DFT results

When the reaction O-AlMe(OiPr)* + O3 → O-AlMe(OCMe2-OOOH)* (oxidant's insertion; following O-H* + AlMe2(OiPr) → O-AlMe(OiPr)* + CH4; the grafted Al is bonded to one O and one OH of the surface) on hydroxylated (0001) surface of α-Al2O3 with a bridging OH density of 15.3 nm⁻² (surface cell area 1.37 nm²) is calculated with rev-vdW-DF2//r2SCAN+rVV10 (remark: not checked against measurements; a barrierless path may exist; a higher saddle may lie on the way; a lower path may exist; a spin crossing wasn't calculated; one determinant describes ozone poorly), the ETS relative to separated reactants is -0.46 eV and the reverse reaction barrier is 1.78 eV.
When the reaction As-Se + HF → As-F + H-Se of one molecule with one As-Se bond in As2Se3 (amorphous) (lowest-lying among such bonds considered) is calculated with rev-vdW-DF2 on r2SCAN+rVV10 geometries (remark: barely checked against measurements; a learned potential made the glass; probably about 0.2 eV too low, to judge by coupled cluster on molecules), the reaction barrier measured from the free molecule and the empty glass is 0.45 eV.
When the reaction Si-O + NH3 → Si-NH2 + H-O of one molecule with one Si-O bond in Y2Si2O7 (amorphous) (at one typical 1.64 Å bond of the attacked SiO4 unit, leaving O shared by 2 Si and 1 Y, its other bonds at 101° and 121° to this one) is calculated with r2SCAN+rVV10 (remark: barely checked against measurements; a learned potential made the glass; other bonds change too; probably about 0.2 eV too low, to judge by coupled cluster on molecules; the search is unsure in glasses with a metal; the highest of 2 saddles; includes a lasting rearrangement of the glass), the reaction barrier measured from the free molecule and the empty glass is 2.38 eV.
We ran PBE0-D3(BJ) on r2SCAN+rVV10 geometries on the reaction Si-C + H2S → Si-SH + H-C of one molecule with one Si-C bond in amorphous Si-O-C network in which 9% of the atoms are C and none are H (model stoichiometry Si42C10O64) (local geometry of one 1.94 Å bond selected for an energetically low transition state: target Si linked to 3 O and 1 C, outgoing C to 4 Si with back bonds at 106°, 110° and 114° to the reacting bond) (remark: barely checked against measurements; the glass is a bond-switching model; probably about 0.2 eV too low, to judge by coupled cluster on molecules) and found that its reaction barrier measured from the free molecule and the empty glass is 1.60 eV and its ΔE‡ relative to the molecule's lowest minimum beside the bond is 2.14 eV.
When the reaction C-C + HBr → C-Br + H-C of one molecule with one C-C bond in amorphous carbon hydrogenated to 36 at.% H (model composition C96H54) (lowest-lying among such bonds considered) is calculated with PBE0-D3(BJ) on r2SCAN+rVV10 geometries (remark: barely checked against measurements; the glass is a bond-switching model; probably about 0.2 eV too low, to judge by coupled cluster on molecules; the molecule may have easier ways to react), the reaction barrier measured from the free molecule and the empty glass is 0.35 eV.
We ran rev-vdW-DF2//r2SCAN+rVV10 on the reaction W(CO)6 → W(CO)5* + CO (neutral ligand's displacement) on hydroxylated monoclinic HfO2(-111), with 2.3 terminal OH and 2.3 bridging OH per nm² (1.31 nm² cell) (remark: not checked against measurements; the barrier may be largely the molecule's release from another site) and found that its ETS relative to separated reactants is 0.69 eV and its Eb,rev referenced to the adsorbed products is 0.73 eV.
We ran HSE06-D3(BJ)//r2SCAN+rVV10 on the ligand transfer F* + AlCl(CH3)2 → CH3* + AlFCl(CH3), which hands CH3 to a top Ti atom (originally bonded to 4 O and 2 F) on fluorinated anatase TiO2(101), with 10.3 F per nm² (1.16 nm² cell) (remark: r2SCAN+rVV10 missed its lab check on barriers; a higher saddle may lie on the way; the path was followed in a higher electronic state) and found that its transition state energy with respect to the separated reactants is -0.25 eV and its reverse barrier height referenced to the adsorbed products is 0.59 eV.
We ran r2SCAN+rVV10 on the reaction Si-O + HCl → Si-Cl + H-O of one molecule with one Si-O bond in amorphous Si4O5N2 (at one 1.63 Å bond picked for a low transition state, with the attacked Si bonded to 3 O and 1 N, and the leaving O to 2 Si at an angle of 131° to the bond) (remark: barely checked against measurements; a learned potential made the glass; probably about 0.2 eV too low, to judge by coupled cluster on molecules; the attacked bond doesn't fully break) and found that its reaction barrier measured from the free molecule and the empty glass is 0.46 eV and its ΔE‡ relative to the molecule's lowest minimum beside the bond is 0.91 eV.